## O8 Ti3 V1 [Immm], +1.5% equibiaxial strain in (100), other strain components zero
PBEsol+DMFT results
maximum long-time d-shell magnetic moment in the paramagnetic phase: 0.967 Bohr magnetons
largest instantaneous d-shell magnetic moment: 1.539 Bohr magnetons